The (010) surface of Cu2ZnSiSSe3 (Cm) (11.5 Å film) was studied in HSEsol, where its electron affinity χ equals 3.94 eV. Within optPBE-vdW, a (010)-oriented film of Ni2Sc2Zn (≈8-Å-thick layer with the outermost Ni substituted by Pt, indices in the ordered crystal's lattice basis) is found to have a work function of 4.33 eV. Within PET-MAD-S 1.6+D3(BJ) (machine-learned potential), Lu on the Ca site in Bi2Ca2Se5 (No. 164) (site fraction 1/8) is found to have a substitutional energy of -0.01 eV. Within LDA, the (11-20) surface of Al4P3As (P3m1) (9.7 Å film) is found to have an electron affinity χ of 4.11 eV.